Simulation summary

formula & system & theory & remark & Hirshfeld charge on the Hf in the product [e] & Hirshfeld charge on the Si at the reaction site in the product [e] \\
\hline
the gas-phase reaction Hf(N(CH3)2)3Cp + cyclo[NHSiH2NHSiH2] → Hf(NHSiH2NHSiH2(cyclo[CHCHCHCHCH]))(N(CH3)2)3 & second reactant: a molecular model of a silazane ring of two Si; surface modeled: silicon nitride & ωB97X-D3(BJ) & the new group bends back onto the metal, which a surface may not allow & 0.69 & 0.38 \\